First-principles data

1. InGaZnO4 quenched into the amorphous state at 3 K ps⁻¹, In atom (with a share of the trapped electrons; neighbours O at 2.12, 2.22, 2.27 and 2.28 Å; nearest metal In at 2.82 Å; 4.11 Å from the defect) at interstitial H (charge -1; as a hydroxyl; nearest metals In at 2.3 Å, Ga at 2.5 Å, In at 2.5 Å, Ga at 2.8 Å and Zn at 3.0 Å): LAK on r²SCAN geometries (remark: such values missed their lab check, which had only other elements; a learned potential made the glass; metals trap two of the electrons, and in HSE06 such forms are almost never as stable as charge +1) ¹¹⁵In quadrupole coupling C_Q (eQV_zz/h) -380 MHz, EFG asymmetry parameter η 0.27
2. amorphous SiO2 with 4.1 OH per nm², full inhibitor layer of 3-hexyne (bound by hexyne + H* → C6H11*), 1.45 nm² cell, 3.4 molecules per nm²: rev-vdW-DF2//r²SCAN+rVV10 (remark: r2SCAN+rVV10 missed its lab check on layers' densities and losses; one patch of a glass that a learned potential made; the layer with a gap isn't in its best packing; the slab has a lower form; this layer may not form) ΔE_rxn for re-adsorbing the most weakly bound molecule -1.44 eV